First-principles data

[DFT (PBE)] AlInN2 (P-4m2): modulus of rigidity (Hill average) = 78.62 GPa, Young's modulus E in the Hill approximation = 201.8 GPa, max. Γ phonon freq. (computed cell) = 632.9 cm-1, ΔH_mix relative to InN (F-43m) and AlN (F-43m) = 63.12 meV atom⁻¹, Poisson's ratio (Voigt–Reuss–Hill average) = 0.283, speed of sound (longitudinal, polycrystalline) = 6.953 km/s
[SevenNet-l3i5 (machine-learned potential)] monoclinic InSc5N6 (C2/m): modulus of rigidity (Hill average) = 118.0 GPa, Young's modulus E in the Hill approximation = 293.2 GPa
[MACE-MPA-0 (machine-learned potential)] MgSiO3 (C2/m): modulus of rigidity (Hill average) = 57.37 GPa, Young's modulus E in the Hill approximation = 154.7 GPa; vs measured: MgSiO3 (bridgmanite, Pnma): shear modulus 184.2 GPa; MgSiO3 (phase not stated): Young's modulus 90 GPa (ceramic)
[PET-OMAD-S+D3(BJ) (machine-learned potential)] monoclinic ZnCdBr4 (C2/m): modulus of rigidity (Hill average) = 13.33 GPa, Young's modulus E in the Hill approximation = 34.41 GPa, Poisson's ratio (Voigt–Reuss–Hill average) = 0.290